Calculations on TaCoGe (space group F-43m) with r2SCAN yield a Co–Ge nearest-neighbor distance of 2.45 angstrom and a Ta–Co nearest-neighbor distance of 2.45 angstrom.